We ran DFT-r2SCAN on an O atom (bonded to 2 In and 2 Zn; 3.46 Å from the defect) at an O vacancy (charge 0; the missing O was bonded to 2 In and 2 Zn; nearest metals Zn at 1.6 Å, Zn at 1.7 Å, In at 2.0 Å, In at 2.3 Å and Ga at 3.3 Å) in a-In–Ga–Zn–O with cation ratio In:Ga:Zn = 5:1:3 (remark: not checked against measurements; a learned potential made the glass; the structure isn't a minimum in HSE06; with the core hole its sign may differ) and found that its initial-state O 1s core-level binding energy shift relative to the O average in the defect-free film is -0.17 eV and its initial-state oxygen 1s core-electron binding energy minus that of the same atom without the defect is 0.00 eV.

We ran HSE06+D3(BJ) on a near-interface V_S–F defect in an a-Al2O3/ML MoS2 stack (1.5 Å from interface 1, on the MoS2 monolayer side) (remark: one site in one model; this method missed its lab check) and found that its a_iso (95Mo, atom with the most spin, q = 0) is 59.3 MHz.